DFT results

bare Pd(111) substrate, ordered monolayer of the thiol C4H10S (R-SH → RS* + ½ H2, R = butyl) by r²SCAN+rVV10 on rev-vdW-DF2 geometries (remark: not checked against measurements; r2SCAN+rVV10's magnetism here may be an artefact; a small difference, which magnifies errors) => differential reaction energy per molecule from 3.81 to 4.36 molecules/nm² (negative = favorable) -1.3 eV, differential reaction energy per molecule from 4.36 to 5.09 molecules/nm² (negative = favorable) -1.2 eV
bare Ta(110) substrate, ordered monolayer of the thiol C11H22S (R-SH → RS* + ½ H2, R = undec-10-enyl) by optB88-vdW on rev-vdW-DF2 geometries (remark: not checked against measurements; a small difference, which magnifies errors) => differential reaction energy per molecule from 3.72 to 4.35 molecules/nm² (negative = favorable) -3.7 eV, differential reaction energy per molecule from 4.35 to 5.21 molecules/nm² (negative = favorable) -3.0 eV